Computed values

formula  space group  system  theory  result
Mo(S0.8855Se0.1145)2  R3m  configurationally random alloy  HSE06 hybrid DFT  energy of the lowest conduction band near the k-point (0.33, 0.34, 0.5) above the valence-band top 1.45 eV; energy of the lowest conduction band near the k-point (0.18, 0.18, 0) above the valence-band top 1.49 eV
Cu2CdGeTe0.4Se3.6  I-42m  configurationally random alloy  HSE06 hybrid DFT  Eg to the CB edge at the BZ-boundary k-point (0.5, 0.5, 0) 1.23 eV
Hf0.733Ti0.267S3  P21/m  random alloy  HSE06 hybrid DFT  energy of the lowest conduction band near the k-point (0.2, 0, −0.05) above the valence-band top 1.90 eV; Eg to the CB edge at the BZ-boundary k-point (0.5, 0, 0) 2.12 eV; Eg to the CB edge at the BZ-boundary k-point (0.5, 0, −0.5) 2.13 eV
MgSi0.125Ge0.875P2  I-42d  configurationally random alloy  HSE06 hybrid DFT  energy of the lowest conduction band near the k-point (0.1, 0, 1) above the valence-band top 2.23 eV
HgSTe (38.1% Te)  P3_221  configurationally random alloy  HSE06 hybrid DFT  band gap from the valence band maximum to the conduction band edge at M 1.95 eV
W(S0.7425Te0.2575)2  R3m  configurationally random alloy  HSE06 hybrid DFT  energy of the lowest conduction band near the k-point (0.33, 0.33, 0.5) above the valence-band top 1.66 eV; energy of the lowest conduction band near the k-point (0.33, 0.33, 0) above the valence-band top 1.70 eV
GeSeTe (25% Te)  Pnma  configurationally random alloy  HSE06 hybrid DFT  energy of the lowest conduction band near the k-point (0, 0.31, 0.23) above the valence-band top 1.41 eV; energy of the lowest conduction band near the k-point (0, 0.38, 0) above the valence-band top 1.42 eV; Eg to the CB edge at the BZ-boundary k-point (0, 0.5, 0) 1.58 eV; energy of the lowest conduction band near the k-point (0, 0, 0.47) above the valence-band top 1.69 eV
CdSn0.1Si0.9P2  I-42d  configurationally random alloy  HSE06 hybrid DFT  energy of the lowest conduction band near the k-point (0.21, 0, 1) above the valence-band top 2.23 eV